Computed values

Crystal  Space group  Case  Theory  Result
MgSn5O6  P4mm, #99  -  MACE-MPA-0+D3(BJ) (machine-learned potential)  bulk elastic modulus 51 GPa
TaSbO5  P2/m  -2.4% biaxial strain in the (001) plane  GGA-PBEsol  lattice constant a 6.107 Å; unit-cell parameter b 3.687 Å; lattice parameter c 7.383 Å; crystallographic density Dx 7.653 g cm⁻³; average nearest-neighbor distance 1.931 Å; d_min(Sb–first shell) 1.884 Å
gray tin (Sn)  -  -  LDA  N(E) within ~0.2 eV of EF 0.078 states/eV per atom
Ge3N2O3  Cmc21, #36  -  LDA  reciprocal of the direction-averaged inverse hole effective mass 0.930 m₀